{"compound": "m-ZrO₂ (100) slab in vacuum (P21/c, 6 cation layers)", "system": "bare", "method": "HSE06 on r²SCAN+rVV10 geometries", "remark": "not checked against measurements; the k-mesh can miss a band edge", "Eea relative to the bulk conduction-band edge (mean of both sides) [eV]": 3.30}
{"compound": "free-standing (110) slab of polar orthorhombic (Pca21) Hf₀.₅Zr₀.₅O₂ with 12 cation layers", "system": "polar axis c, Hf and Zr in alternate planes, bare", "method": "one-shot HSE06 on r²SCAN+rVV10 orbitals and geometries", "remark": "not checked against measurements; the k-mesh can miss a band edge", "Eea relative to the bulk conduction-band edge (mean of both sides) [eV]": 1.08}